Q: What does r2SCAN+U+rVV10 give for Fe$_{2}$MnTlBr$_{8}$ (space group Cm, monoclinic)?
A: The nearest neighbours (Fe–Br) is 2.32 Å, the nearest neighbours (Mn–Br) is 2.59 Å and the nearest neighbours (Tl–Br) is 3.19 Å.

Q: What does r²SCAN give for Mo2NiRh (space group Pmmn)?
A: The nearest neighbours (Mo–Mo) is 2.61 Å and the nearest neighbours (Ni–Rh) is 2.65 Å.

Task: estimate the r²SCAN result for Nb$_{2}$TiZnO$_{8}$ (space group P2, monoclinic).
Answer: nearest neighbours (Nb–O) 1.87 Å, nearest neighbours (Ti–O) 1.89 Å and nearest neighbours (Zn–O) 2.03 Å

Q: What does r2SCAN+rVV10 give for InZn$_{2}$CsCl$_{8}$ (space group R$\bar{3}$, rhombohedral)?
A: The nearest neighbours (Zn–Cl) is 2.19 Å, the nearest neighbours (In–Cl) is 2.53 Å and the nearest neighbours (Cs–Cl) is 3.63 Å.

Q: What does r²SCAN give for Mg$_{6}$ScCa (space group P4/mmm, tetragonal)?
A: The nearest neighbours (Mg–Mg) is 3.20 Å, the nearest neighbours (Sc–Mg) is 3.20 Å and the nearest neighbours (Ca–Mg) is 3.27 Å.

Task: estimate the r2SCAN+rVV10 result for C10H9BrN4OS (space group P-1).
Answer: nearest neighbours (C–S) 1.68 Å and nearest neighbours (C–Br) 1.90 Å

Task: estimate the r2SCAN+rVV10 result for barium monoxide (BaO) (space group P6$_{3}$/mmc, hexagonal).
Answer: nearest neighbours (Ba–O) 2.61 Å

Q: What does r²SCAN give for NiTmGe (space group Pnma, orthorhombic)?
A: The nearest neighbours (Ni–Ge) is 2.41 Å and the nearest neighbours (Tm–Ni) is 2.86 Å.